DFT results

ordered ZrSb0.5As0.5 (space group P6_3/mmc)
functional: r²SCAN
average net Bader charge per Zr atom: 1.55 e
average net Bader charge per Sb atom: -1.32 e
average net Bader charge per As atom: -1.78 e

Y2Ag3ZnAl4 (space group P-4m2)
functional: r²SCAN
average net Bader charge per Y atom: 1.70 e
average net Bader charge per Ag atom: -2.17 e
average net Bader charge per Zn atom: -0.90 e
average net Bader charge per Al atom: 1.01 e

LaMnSbO (space group P4/nmm)
functional: r²SCAN
average net Bader charge per La atom: 2.01 e
average net Bader charge per Mn atom: 0.64 e
average net Bader charge per Sb atom: -1.28 e
average net Bader charge per O atom: -1.36 e

Sr3Sc2MoO9 (space group C2/m)
functional: r²SCAN
average net Bader charge per Sr atom: 1.63 e
average net Bader charge per Sc atom: 2.07 e
average net Bader charge per Mo atom: 2.88 e
average net Bader charge per O atom: -1.32 e

KAg2Cl3 (space group Cmcm)
functional: r2SCAN+rVV10
average net Bader charge per K atom: 0.85 e
average net Bader charge per Ag atom: 0.58 e
average net Bader charge per Cl atom: -0.67 e

Ba2AlCrTe5 (space group Cmc21)
functional: r2SCAN+rVV10
average net Bader charge per Ba atom: 1.39 e
average net Bader charge per Al atom: 1.99 e
average net Bader charge per Cr atom: 1.07 e
average net Bader charge per Te atom: -1.17 e

CaBiO(CO3)F (space group Pcca)
functional: r²SCAN
average net Bader charge per Ca atom: 1.68 e
average net Bader charge per Bi atom: 2.01 e
average net Bader charge per C atom: 2.37 e
average net Bader charge per O atom: -1.30 e
average net Bader charge per F atom: -0.84 e

Zr5TiZn6 (space group Cmmm)
functional: r²SCAN
average net Bader charge per Zr atom: 1.10 e
average net Bader charge per Ti atom: 1.05 e
average net Bader charge per Zn atom: -1.09 e

Y5In3 (space group I4/mcm)
functional: r²SCAN
average net Bader charge per Y atom: 1.35 e
average net Bader charge per In atom: -2.25 e

MgIr2Ge (space group Fm-3m)
functional: r²SCAN
average net Bader charge per Mg atom: 1.63 e
average net Bader charge per Ir atom: -1.12 e
average net Bader charge per Ge atom: 0.60 e

Na3LiBi2O6 (space group C2/m)
functional: r²SCAN
average net Bader charge per Na atom: 0.87 e
average net Bader charge per Li atom: 0.91 e
average net Bader charge per Bi atom: 2.11 e
average net Bader charge per O atom: -1.29 e

Y3Pd4Ge6 (space group P2_1/m)
functional: r²SCAN
average net Bader charge per Y atom: 1.75 e
average net Bader charge per Pd atom: -0.94 e
average net Bader charge per Ge atom: -0.25 e